Calculated properties

Formula; Space group; Functional; Result
FeIr; Pnma; r²SCAN; "field gradient Vzz (Fe) 1.17 ×10²¹ V/m²; field gradient's asymmetry (Fe) 0.63"
RbDy2CuSe4; Cmcm; r2SCAN+rVV10; "field gradient Vzz (Rb) -1.38 ×10²¹ V/m²; field gradient's asymmetry (Rb) 0.73; quadrupole coupling size (Rb) 4.46 MHz; highest NQR line (Rb) 2.42 MHz; field gradient Vzz (Cu) -2.58 ×10²¹ V/m²; field gradient's asymmetry (Cu) 0.96"
RbTlCo2Br8; P-1; r2SCAN+U+rVV10; "field gradient Vzz (Rb) -2.18 ×10²¹ V/m²; field gradient's asymmetry (Rb) 0.11; quadrupole coupling size (Rb) 7.03 MHz; highest NQR line (Rb) 3.52 MHz; field gradient Vzz (Tl) -1.72 ×10²¹ V/m²; field gradient's asymmetry (Tl) 0.70"
Ba3Ga2Ge2; C2/m; r²SCAN; "field gradient Vzz (Ga) -2.73 ×10²¹ V/m²; field gradient's asymmetry (Ga) 0.19; quadrupole coupling size (Ga) 11.3 MHz; highest NQR line (Ga) 5.68 MHz; field gradient Vzz (Ge) 10.7 ×10²¹ V/m²; field gradient's asymmetry (Ge) 0.90"
Ba2(CO3)F2; Pbcn; r²SCAN; "field gradient Vzz (F) -0.91 ×10²¹ V/m²; field gradient's asymmetry (F) 0.80"
RbK3Na2I6; C2/m; r2SCAN+rVV10; "field gradient Vzz (Rb) -1.46 ×10²¹ V/m²; field gradient's asymmetry (Rb) 0.44; quadrupole coupling size (Rb) 4.70 MHz; highest NQR line (Rb) 2.43 MHz; field gradient Vzz (Na) 0.097 ×10²¹ V/m²; field gradient's asymmetry (Na) 0.63"
Fe3Co; Cmcm; r²SCAN; "field gradient Vzz (Co) -0.43 ×10²¹ V/m²; field gradient's asymmetry (Co) 0.20; quadrupole coupling size (Co) 4.40 MHz; highest NQR line (Co) 0.938 MHz"
LiTl2SnBr6; P21/c; r2SCAN+rVV10; "field gradient Vzz (Li) -0.015 ×10²¹ V/m²; field gradient's asymmetry (Li) 0.34; quadrupole coupling size (Li) 0.014 MHz; highest NQR line (Li) 0.007 MHz; field gradient Vzz (Tl) -3.40 ×10²¹ V/m²; field gradient's asymmetry (Tl) 0.95"
Sc6Ga2CN; Fm-3m; r²SCAN; "field gradient Vzz (Sc) -9.69 ×10²¹ V/m²; field gradient's asymmetry (Sc) 0.00; quadrupole coupling size (Sc) 51.5 MHz; highest NQR line (Sc) 11.0 MHz; field gradient Vzz (Ga) 0.00 ×10²¹ V/m²; field gradient Vzz (C) 0.00 ×10²¹ V/m²"
Y2Pd3Zn5; C2/c; r²SCAN; "field gradient Vzz (Y) 5.32 ×10²¹ V/m²; field gradient's asymmetry (Y) 0.11"
CsAlP2SeS6; C2; r2SCAN+rVV10; "field gradient Vzz (Cs) 6.52 ×10²¹ V/m²; field gradient's asymmetry (Cs) 0.72; quadrupole coupling size (Cs) 0.541 MHz; highest NQR line (Cs) 0.110 MHz; field gradient Vzz (Al) -0.60 ×10²¹ V/m²; field gradient's asymmetry (Al) 0.31"
Ag2Ga4Al; R-3m; r²SCAN; "field gradient Vzz (Ag) -1.27 ×10²¹ V/m²; field gradient's asymmetry (Ag) 0.00; field gradient Vzz (Al) -1.82 ×10²¹ V/m²; field gradient's asymmetry (Al) 0.00; quadrupole coupling size (Al) 6.47 MHz; highest NQR line (Al) 1.94 MHz"
Pt4Cu3Ge; I4/mmm; r²SCAN; "field gradient Vzz (Ge) -2.45 ×10²¹ V/m²; field gradient's asymmetry (Ge) 0.00; quadrupole coupling size (Ge) 11.6 MHz; highest NQR line (Ge) 1.94 MHz"
Y2Pt5Cu2Au; P4/mbm; r²SCAN; "field gradient Vzz (Y) -3.27 ×10²¹ V/m²; field gradient's asymmetry (Y) 0.82; field gradient Vzz (Cu) -6.45 ×10²¹ V/m²; field gradient's asymmetry (Cu) 0.45; quadrupole coupling size (Cu) 34.3 MHz; highest NQR line (Cu) 17.7 MHz"
CaCoSi2O6; C2/c; r2SCAN+U; "field gradient Vzz (Ca) 4.04 ×10²¹ V/m²; field gradient's asymmetry (Ca) 0.80; quadrupole coupling size (Ca) 3.98 MHz; highest NQR line (Ca) 0.795 MHz; field gradient Vzz (Co) 10.2 ×10²¹ V/m²; field gradient's asymmetry (Co) 0.33"
Ti2SiN; P63/mmc; r²SCAN; "field gradient Vzz (Ti) 0.39 ×10²¹ V/m²; field gradient's asymmetry (Ti) 0.00; quadrupole coupling size (Ti) 2.36 MHz; highest NQR line (Ti) 0.505 MHz; field gradient Vzz (Si) -7.87 ×10²¹ V/m²; field gradient's asymmetry (Si) 0.00"